formula & symmetry & method & result \\
\hline
Cu$_{2}$O$_{5}$SrY & #123 & DFT-HSE06 & calculated E$_{g}$^dir 1.62 eV \\
CaAuZn & Imm2 & DFT-r2SCAN & ε$_{2}$^inter(3 eV) 5.5; ε$_{2}$^inter(5 eV) 5.7 \\
CsK2SrCl5 & Immm & r2SCAN+rVV10 & E$_{form}$ -2.45 eV/atom \\
Ge$_{2}$Ir$_{3}$La & #191 & DFT-r2SCAN & electronic density of states N(E$_{F}$) with SO coupling 0.23 per eV per atom \\
C$_{15}$H$_{14}$FNO$_{4}$ & #7 & r2SCAN+rVV10 & mean atomic volume 8.9 Å3/atom \\
La3SeS3 & R-3 & DFT-HSE06 & calculated VBM–CBM gap 0.00 eV \\
CsGeClF2 & P21/m & r2SCAN+rVV10 & principal component of the electric field gradient at the cesium site 4.21 ×10²¹ V/m²; EFG asymmetry parameter η at the Cs site 0.06; Cs quadrupolar coupling constant C$_{Q}$ (absolute value) 0.349 MHz; Cs NQR frequency ν$_{NQR}$ (highest line) 0.075 MHz; principal component of the electric field gradient at the germanium site -17.2 ×10²¹ V/m²; EFG asymmetry parameter η at the Ge site 0.25 \\
Ba2Pt4AuSn3 & P-4m2 & DFT-r2SCAN & density 11.1 g/cc \\
Fe7O8 & P-1 & r2SCAN+U & mean atomic volume 10.6 Å3/atom \\
AgGa$_{2}$Zn & #53 & DFT-r2SCAN & L* value 92; redness (a*) 0.00; CIE 1976 b* coordinate 2; chroma C* 2 \\
Fe$_{4}$PtTa & #216 & DFT-r2SCAN & L* value 81; redness (a*) 0.00; CIE 1976 b* coordinate 1; chroma C* 1 \\
I$_{6}$PaSn & #12 & r2SCAN+rVV10 & net magnetization 0.00 μB per atom \\